formula & symmetry & system & functional & remark & surface formation energy [J/m^2] & measured \\
\hline
ZnSe & - & (110) face, 8.1 Å film & AM05 & doubtful: it includes the strain energy of another functional's geometry & 0.39 & surface energy 0.6 J/m² ((110) face, fracture energy, fracture experiments) \\
Ni & - & (001) face, 13.9 Å film & PET-OMat-S (machine-learned potential) & - & 2.44 & Ni (Fm-3m): mean surface energy 2.3 J/m² \\
FeSi-type RuSi & - & (001) face, 4.7 Å film & WC & doubtful: it includes the strain energy of another functional's geometry & 2.26 & - \\
In3PAsSb & Imm2 & (010) surface, 8.7 Å film & r2SCAN meta-GGA & doubtful: it includes the strain energy of another functional's geometry & 0.52 & - \\
TiVO4 & Cmmm & (010) surface, 12.9 Å film & PET-OMat-S (machine-learned potential) & - & 0.43 & - \\
antifluorite Mg2Ge & Fm-3m & (111) surface, 3.7 Å film & GGA-PBE & - & 0.61 & - \\
Fe2Co & Fmmm & (100) surface, 7.0 Å film & SevenNet-0 (machine-learned potential) & - & 2.07 & - \\
Si$_{2}$N$_{2}$O & Cmc2$_{1}$ & (010) face, 11.0 Å film & DFT-LDA & doubtful: it includes the strain energy of another functional's geometry & 2.30 & - \\
cubic HgTe & F-43m & (110) face, 9.4 Å film & GGA-PBE & - & 0.11 & - \\
InAlO$_{3}$ & R3c & (11-20) face, 5.2 Å film & DFT-LDA & doubtful: it includes the strain energy of another functional's geometry & 1.51 & - \\
CrWSi$_{4}$ & C2/m & (110) face, 11.6 Å film & r2SCAN meta-GGA & doubtful & 2.34 & - \\
Mg$_{4}$PBr$_{5}$ & P-62m & (10-10) face, 13.6 Å film & r2SCAN meta-GGA & - & 0.13 & - \\
vacancy-ordered double perovskite Cs$_{2}$TeI$_{6}$ & - & (111) face, 20.1 Å film & PW91 & doubtful: it includes the strain energy of another functional's geometry & 0.03 & - \\
Sr$_{4}$CuCoN$_{4}$ & C2/m & (100) surface, thickness t = 6.2 Å & MACE-MPA-0 (machine-learned potential) & - & 0.58 & - \\
TiWHf$_{2}$C$_{4}$ & C2/m & (010) face, 4.8 Å film & MACE-MPA-0 (machine-learned potential) & - & 3.05 & - \\
SnGaAg$_{2}$ & P-6m2 & (11-20) face, 8.1 Å film & r2SCAN meta-GGA & doubtful: it includes the strain energy of another functional's geometry & 0.38 & - \\
CdZnS2 & P3m1 & (11-20) surface, 5.9 Å film & PET-OMAD-S (machine-learned potential) & - & 0.40 & - \\
ordered CsCl$_{0.5}$Br$_{0.5}$ & R-3m & (10-10) face, 5.9 Å film & GGA-PBE & - & 0.15 & - \\
MoTi & Cmmm & (010) face, 11.6 Å film & PET-OMat-S (machine-learned potential) & - & 1.95 & - \\
NbWC2 & P4/mmm & (110) surface, 8.8 Å film & PET-MAD-S 1.6 (machine-learned potential) & - & 0.94 & - \\
MnP-type RhGe & - & (001) face, 16.1 Å film & r²SCAN+SOC & doubtful: it includes the strain energy of another functional's geometry & 1.71 & - \\
AlCuNi & I4mm & (110) face, 12.3 Å film & MACE-MPA-0 (machine-learned potential) & - & 1.41 & - \\
tetragonal WSi2 & I4/mmm & (110) surface, 6.8 Å film & r²SCAN+SOC & doubtful: it includes the strain energy of another functional's geometry & 2.38 & - \\
AlB$_{2}$P$_{3}$ & P3m1 & (11-20) face, 6.8 Å film & GGA-PBE & - & 0.86 & - \\